Computed values

Compound	Space group	System	Method	Remark	Substitution energy [eV]
Ag9In2Sr3	C2/m, monoclinic	Mg dopant on an In site, sublattice concentration 1/4	PET-OMat-S (machine-learned potential)	-	-0.03
AgAlO2	Pna2_1, orthorhombic	Pb dopant on an Ag site, sublattice concentration 1/8	r2SCAN	-	-0.22
orthorhombic BeN2Si	Pna2_1, orthorhombic	Pt dopant on a Be site, sublattice concentration 1/8	LDA	doubtful: it includes the strain energy of another functional's geometry	7.80
A15 V3Pt	Pm-3n	Zr substituting for V, 1 in 24	HSE06	-	0.45
Al3Ga4P7	Imm2, orthorhombic	Si dopant on a Ga site (site 1 of 2), sublattice concentration 1/8	MACE-MPA-0 (machine-learned potential)	-	0.90
Ag2Al2S3Te	C2	Cl substituting for S (site 1 of 2), 1 in 12	r2SCAN+rVV10	doubtful: it includes the strain energy of another functional's geometry	1.78
In3Sc12Zn	P4/mmm, tetragonal	Mg dopant on an In site (site 2 of 2), sublattice concentration 1/6	r2SCAN	-	1.50
AsB4PSb2	Pmm2, orthorhombic	Se dopant on an As site, sublattice concentration 1/8	PET-OMAD-S+D3(BJ) (machine-learned potential)	-	0.80
C6Cr23	Fm-3m, cubic	Rh dopant on a Cr site (3-fold site), sublattice concentration 1/23	PBEsol	-	0.96
B20 NiSi	-	Li dopant on a Ni site, sublattice concentration 1/16	MACE-MPA-0 (machine-learned potential)	-	1.07
Bi2RuZr6	P31m, trigonal	Ti dopant on a Zr site (13-fold site), sublattice concentration 1/18	HSE06	doubtful: this method may have relaxed the cell to another structure than the given one	0.50
B3 AlSb	-	Se dopant on an Al site, sublattice concentration 1/27	LDA	doubtful: it includes the strain energy of another functional's geometry	1.93